compound	symmetry	theory	cohesive energy with spin-orbit coupling [eV/atom]
RbLa2Ti2TaO10	P4mm	r2SCAN	6.73
LiIr(SO4)2	C2/m	r2SCAN	4.44
Mn2HfS4 (manganese hafnium sulfide)	No. 91	r2SCAN	4.85
RbCrOsO6 (rubidium chromium osmium oxide)	No. 149	r2SCAN	4.82
CaCrIrO6 (calcium chromium iridium oxide)	No. 163	r2SCAN	5.05
NaCuPtO4 (sodium copper platinum oxide)	No. 74	r2SCAN	4.03
KPtPS4	I4/mcm	r²SCAN+rVV10	3.88
LiCaTa2O6F	No. 74	r2SCAN	6.55
C10H16Cl3N5Os	No. 15	r²SCAN+rVV10	4.47
K2TaF7	Pnma	r2SCAN	5.00
CuTaF6 (copper tantalum fluoride)	No. 87	r2SCAN	4.98
K3IrO3 (potassium iridium oxide)	No. 194	r2SCAN	3.74
La2CrTaN5 (lanthanum chromium tantalum nitride)	No. 4	r2SCAN	6.06
KTaV2O8 (potassium tantalum vanadium oxide)	No. 62	r2SCAN	6.08
C16H28Cl2Pt	No. 2	r²SCAN+rVV10	4.35
HfFeRuSi (hafnium iron ruthenium silicide)	No. 216	r2SCAN	5.90
C11H16N2O2SiW	P-1	r²SCAN+rVV10	4.71
TaF5 (tantalum fluoride)	No. 12	r²SCAN+rVV10	5.54
CuMgPtO4 (copper magnesium platinum oxide)	No. 74	r2SCAN	4.50
Rb4Ta2S11	Pca21	r²SCAN+rVV10	4.20
K3Ca2PtO6 (potassium calcium platinum oxide)	No. 12	r2SCAN	4.31
KNaPtF6	P312	r2SCAN	3.71
K4Ta2O7 (potassium tantalum oxide)	No. 12	r2SCAN	5.50
OsOF4	No. 19	r²SCAN+rVV10	4.18
Na3Ir(NO2)6	No. 166	r2SCAN	4.05
K3PtHS2O6Cl2	Cmc21	r2SCAN	3.97
Hf2ON2	P1	r2SCAN	7.36
RuTa2(P2O7)3	No. 14	r2SCAN	5.76
C2H10Cl2N2Pt	No. 128	r²SCAN+rVV10	3.71
Na3Ta2NbN6 (sodium tantalum niobium nitride)	No. 12	r2SCAN	5.52
Rb2ZrW3O12 (rubidium zirconium tungsten oxide)	No. 5	r2SCAN	6.15
C3H9Cl2PPt	P21/c	r²SCAN+rVV10	3.86